Calculated properties

[DFT-LDA] MnIn2S2Se2 in Cm, Fe substituting for Mn, 1 in 4 (remark: doubtful: it includes the strain energy of another functional's geometry): energy of substitution = 0.65 eV
[r²SCAN] Ca₃InPt₈ in No. 160, Zn-for-In substitution (Zn_In), 1 in every 4 substituted: energy of substitution = 0.54 eV